Formula, Symmetry, Theory, Distance from the holes' edge to the other spin's [eV]
chalcopyrite CuBSe2, -, "a calculation of effective masses (r2SCAN on HSE06's structure, without spin-orbit coupling)", 0.00
AcAlO3, Pm-3m, "a calculation of effective masses (r2SCAN on HSE06's structure, without spin-orbit coupling)", 0.00
orthorhombic calcium titanium trioxide, -, "a calculation of effective masses (r2SCAN on HSE06's structure, without spin-orbit coupling)", 0.00